Simulation summary

At the DFT-PBEsol level, hexagonal SnC (tin carbide) (space group P6_3mc, no. 186) (-1.5% uniaxial strain along [1-100]) shows a volume of 15.7 Å3/atom.